DFT results

free-standing (110) slab of tetragonal (P42/nmc) HfO₂ with 6 cation layers, indexed on a 3.6 × 3.6 × 5.2 Å cell, bare, held to its symmetry / r2SCAN+rVV10 (remark: not checked against measurements) / bulk energy of the parent phase with respect to monoclinic P21/c bulk: 127.8 meV per cation
a free-standing (001) film of 6 cation layers cut from polar orthorhombic (Pca21) Hf0.5Zr0.5O2, polar axis c, Hf and Zr in alternate planes, with 2 HF taken up on each face per 26 Å² cell, faces named by its polarization as cut / HSE06 on r2SCAN+rVV10 geometries (remark: not checked against measurements) / bulk energy of the parent phase with respect to monoclinic P21/c bulk: 67.1 meV per cation
free-standing (112) slab of tetragonal (P42/nmc) ZrO₂ with 8 cation layers, indexed on a 3.6 × 3.6 × 5.2 Å cell, with 1 H2O taken up on each face per 37 Å² cell / LDA on r2SCAN+rVV10 geometries (remark: not checked against measurements) / bulk energy of the parent phase with respect to monoclinic P21/c bulk: 54.7 meV per cation